With DFT (r2SCAN), we obtain for monazite-type SrCrO₄(011) surface (spin polarisation off) an ionization potential of 7.43 eV.
With DFT (r2SCAN), we obtain for the (01-12) face of nordenskiöldine (CaSn(BO₃)₂) an ionization potential of 7.69 eV.
Calculations on the (10-10) surface of CsMnH3 (P63/mmc) with DFT (r2SCAN) yield an ionization potential of 2.31 eV.
With DFT (r2SCAN), we obtain for Na₂Ti₃O₇(100) surface (P2₁/m) an ionization potential of 5.37 eV.